PH2Cl⁺ → Cl⁺ + PH2 in the gas phase / ωB97M-V//ωB97X-D3(BJ) (remark: not checked against measurements) / ΔE of dissociation at 0 K: 6.69 eV
the gas-phase dissociation CoCp(CO)(PH3)⁺ → CoCp(PH3) + CO⁺ / ωB97M-V//ωB97X-D3(BJ) (remark: not checked against measurements; the double hybrid and the other functionals disagree) / ΔE of dissociation at 0 K: 9.12 eV